DFT results

With r2SCAN+D4, we obtain for tetragonal Rb₂SeCl₄IBr (space group I4mm) (remark: doubtful: it includes the strain energy of another functional's geometry) an energy of mixing from Rb2SeCl4Br2 and Rb2SeCl4I2 in the I4/mmm structure of 4.859 meV/atom.